Calculated properties

| compound | symmetry | system | theory | remark | surface energy [J/m²] | experimental value |
|---|---|---|---|---|---|---|
| Ta3N | R-3c | (11-23) surface | DFT-r2SCAN | - | 2.49 | - |
| ordered Zr0.75Ti0.25N | C2/m | (101) slab | DFT-r2SCAN | - | 1.53 | - |
| monoclinic tridymite (SiO2) | Cc | (101) slab | DFT-r2SCAN | may be polar | 2.00 | SiO2 (amorphous): mean surface energy 0.26 J/m² (siloxane (Si-O-Si) surface) |
| Bi4NiTe3 | R3m | (10-17) surface, no spin | r²SCAN+rVV10 | perhaps lowered by a distortion | 0.37 | - |
| Cd2Li3SiAs | P-4m2 | (101) slab | DFT-r2SCAN | may be polar | 0.57 | - |
| SnAu2Th | Fm-3m | (111) slab | DFT-r2SCAN | - | 0.93 | - |
| TlI3 | P-3c1 | (0001) slab | r²SCAN+rVV10 | - | 0.21 | - |
| Ba2YAlO5 | P21/m | (100) surface | DFT-r2SCAN | - | 1.28 | - |
| CdCu2BS3Br | Pmn21 | (001) slab | DFT-r2SCAN | - | 0.29 | - |
| InTa6Sb | Pm-3 | (111) slab | DFT-r2SCAN | - | 2.06 | - |
| BeCl2 | P213 | (100) slab | DFT-r2SCAN | - | 0.13 | - |
| BiSc4O5 | I-4m2 | (105) surface | DFT-r2SCAN | - | 0.80 | - |